Simulation summary

With HSE06, we obtain for the point defect Nb_Mg in B1 MgO (charge +2, spin 1/2, about D4h symmetry, nucleus: O with 1 Nb at 2.09 Å and 5 Mg at 2.15 to 2.17 Å, 2.09 Å from the atom with the most spin, mean of 4 alike) a smallest-magnitude principal value of the ¹⁷O hyperfine tensor of 6.01 MHz, an oxygen-17 hyperfine interaction tensor eigenvalue with the middle absolute value of 6.63 MHz, a largest-magnitude principal value of the ¹⁷O hyperfine tensor of -17.1 MHz and a core contribution to the ¹⁷O Fermi contact term of 4.74 MHz.

With r2SCAN+rVV10//rev-vdW-DF2, we obtain for CH3-precovered (8.6 nm⁻²), Al-terminated Al3Ta(110) with adsorbed Al(CH3)3 (slab cell with a surface area of 1.4 nm²) (remark: the same calculation in rev-vdW-DF2 missed its lab check on clean surfaces; an adsorbed state may be short-lived; it may split as it lands; the layer has a lower arrangement that the search missed) an adsorption energy E_ads (negative = bound) of -0.55 eV.

Calculations on the ligand transfer O* + Hacnac → O-H* + acnac* (acnac = 4-iminopent-2-en-2-olate), which hands acnac to a top Al atom (originally bonded to 3 O) on pristine α-Al2O3(0001) (1.37 nm² slab cell) with rev-vdW-DF2//r2SCAN+rVV10 (remark: not checked against measurements) yield a reactant adsorption energy before reaction (negative means binding) of -2.28 eV, a product energy with respect to the separated reactants of -2.65 eV and a reaction energy from the separated reactants to the product, in the surface's lowest form found of -2.78 eV.

With r2SCAN+rVV10, we obtain for the etch step (*N)2(*NH)Si(OH) + HF(g) → (*N)2(*NH)SiF + H2O(g) (HF replacing OH) on OH/NH-terminated β-Si3N4(0001) (6.0 OH/nm², 6.0 NH/nm²) (A_cell = 1.50 nm²) (remark: not checked against measurements; the surface is metastable, as it has a lower form) an E_ads of the reactant (negative if bound) of -0.59 eV and an energy of reaction for infinitely separated reactants and products of -0.32 eV.

With harmonic transition-state theory on rev-vdW-DF2, we obtain for Si3H8* ⟶ SiH3SiH2* + SiH3* on Ni/Si-terminated NiSi(111) with a CH2CHCH2 areal density of 1.7 per nm² (slab cell with a surface area of 1.16 nm²) (remark: this method missed its lab check on clean surfaces' barriers; getting through the layer probably has a higher barrier; the saddle is mainly another motion than the bond's breaking) a log10 of the forward rate constant in s⁻¹ at 200 °C of 9.6, a log10 of the forward rate constant in s⁻¹ at 300 °C of 9.7, a log10 of the forward rate constant in s⁻¹ at 400 °C of 9.8, a log10 of the reverse rate constant in s⁻¹ at 300 °C, per site at unit coverages of -1.6 and a log10 of the reactive sticking probability at 300 °C, assuming no blocking by the layer of -1.6.

Calculations on Ga on Zr's site next to Hf on Zr's site in monoclinic ZrO2 (space group P21/c) (charge -1) with r2SCAN (remark: such values missed their lab check) yield an initial-state ΔBE(O 1s) vs. defect-free crystal (single atom at r = 3.0 Å from defect center) of -0.14 eV, an initial-state ΔBE(O 1s) vs. defect-free crystal (single atom at r = 3.1 Å from defect center) of -0.36 eV, an oxygen 1s initial-state core-level shift (CLS) in binding energy with respect to the pristine crystal, for the one atom with the lower value among 2 inequivalent types 3.3 Å from the center of the defect of -0.25 eV, an initial-state O 1s core-level shift (CLS, binding-energy scale) from pristine bulk for one atom in the shell 3.3 Å from the defect center, higher in value of the shell's 2 site classes of -0.14 eV, an initial-state ΔBE(O 1s) vs. defect-free crystal (single atom at r = 3.7 Å from defect center) of -0.16 eV and an initial-state ΔBE(O 1s) vs. defect-free crystal (single atom at r = 4.2 Å from defect center) of -0.73 eV.

Calculations on an In atom (bonded to 6 O; 3.21 Å from the defect) at an O vacancy (charge +2; the missing O was bonded to 3 Ga; nearest metals Ga at 1.6 Å, Ga at 2.1 Å, Ga at 2.7 Å, Ga at 2.7 Å and In at 3.2 Å) in amorphous phase of InGaZnO4 (3 K/ps quench) with HSE06 on r2SCAN geometries (remark: such values missed their lab check, which had only other elements; a learned potential made the glass; includes a lasting rearrangement of the glass) yield a C_Q(¹¹⁵In) of -147 MHz.

Calculations on B on Ga's site next to Fe on Ga's site in wurtzite GaN (space group P63mc) (charge 0, spin 5/2, about C1 symmetry, nucleus: N with 3 Ga at 1.95 Å and 1 Fe at 1.96 Å, 1.96 Å from the atom with the most spin) with r2SCAN on HSE06 geometries (remark: in a test radical the isotropic part was over 25% off the all-electron value) yield an isotropic hyperfine parameter A_iso of ¹⁴N of 6.62 MHz and a ¹⁴N dipolar HFCC A_dip (A∥ = A_iso + 2A_dip) of 1.06 MHz.

Calculations on a 4-atom Sn cluster on the bare, p(2×2)-reconstructed Ge(100) surface with buckled dimers (most favorable adsorption geometry found, cluster unreacted with the surface) with r2SCAN+rVV10 (remark: this method missed its lab check; the flat form isn't level) yield a cluster binding energy per atom vs. separated adatoms on the surface (positive = bound) of 0.38 eV, an E_(N−1) + E1 − EN (adsorbed clusters and isolated adatom) of 0.38 eV, an Eb/n relative to isolated gas-phase atoms (positive = bound) of 3.57 eV and a splitting energy into 2-atom + 2-atom adsorbed clusters of 0.16 eV.

Calculations on an O atom (bonded to 2 Ga and 2 Zn at 1.89 to 2.16 Å) in amorphous Ga-Zn oxide (Ga:Zn = 1:1) (defect-free, quenched sample 5) with r2SCAN (remark: such values missed their lab check; a learned potential made the glass) yield a C_Q(¹⁷O) of -3.59 MHz and an asymmetry parameter of the nuclear quadrupole interaction of 0.45.

Calculations on a Zn atom (bonded to 4 O; 3.61 Å from the defect) (the lower in shift of 2 such) at an O vacancy holding one H (charge -1; as H on metal; the missing O was bonded to 4 Zn; nearest metals Zn at 1.9 Å, Zn at 2.0 Å, Zn at 2.1 Å, Zn at 2.2 Å and Zn at 3.4 Å) in amorphous Ga-Zn oxide (Ga:Zn = 1:5) with r2SCAN (remark: not checked against measurements; a learned potential made the glass; it may ionize in a larger cell; metals trap two of the electrons, and in HSE06 such forms are almost never as stable as charge +1; without the cell's charged background, about 0.2 eV higher per unit of positive charge; with the core hole its sign may differ) yield a Zn 1s binding energy shift in the initial-state approximation, relative to the Zn mean in the pristine film of -0.08 eV and a Zn 1s binding energy shift in the initial-state approximation, relative to the same atom without the defect of 0.00 eV.

Calculations on the point defect Au_Ta in ferroelectric LiTaO3 (space group R3c, no. 161) with r2SCAN with HSE06 band edges (remark: spin-orbit coupling matters here, and is left out; less sure for a partly filled d or f shell; the carriers may be the host's own; a charge may not be stable; the host's gap is unsure) yield a (+3/+2) CTL above the VBM of 0.76 eV, a (+3/+2) CTL below the CBM of 4.68 eV, a (+2/+1) CTL above the VBM of 0.91 eV and a (+2/+1) CTL below the CBM of 4.52 eV.

Calculations on an O vacancy with added F near the interface of amorphous Al2O3 on amorphous SiO2 (5.2 Å into the amorphous Al2O3 from interface 1) with HISS (remark: one site in one model; shallow levels aren't counted; includes a wider rearrangement of the stack) yield a stable charge state q at EF = EV (amorphous Al2O3) of 1 e and a stable charge state at the CBM of amorphous Al2O3 of -1 e.

Calculations on the reaction In(CH3)3(g) → In(CH3)2* + CH3* (dissociative adsorption) at two atoms of one trimer (bare As and bare As) on InAs (111)B (clean, 2x2 reconstruction) (in-plane supercell area 1.92 nm²) with r2SCAN+rVV10 (remark: not checked against measurements) yield a reactant adsorption energy (negative if bound) of -0.68 eV and a product energy referenced to the separated reactants, at the energetically preferred site found of -1.30 eV.

With HISS, we obtain for In_P defect close to the pseudomorphic In0.5Ga0.5As-on-InP(001) interface (2.1 Å into the InP from interface 1, at a site bonded to 4 In, Fermi level at the VBM of In0.5Ga0.5As, against tetragonal In and black P) (remark: one site in one model; a hybrid's energy for a metal is a doubtful reference; not checked against measurements) a formation energy, charge state +2 of 2.81 eV, a formation energy, charge state +1 of 2.73 eV, a formation energy, charge state 0 of 2.97 eV, a formation energy, charge state -1 of 3.56 eV and a formation energy, charge state -2 of 4.60 eV.

With HSE06 on r2SCAN geometries, we obtain for an In atom (bonded to 6 O at 2.13 to 2.32 Å) in amorphous In-Ga-O with In:Ga = 1:5 (quenched structure 8, no defects) (remark: such values missed their lab check, which had only other elements; a learned potential made the glass) a C_Q(¹¹⁵In) of -146 MHz.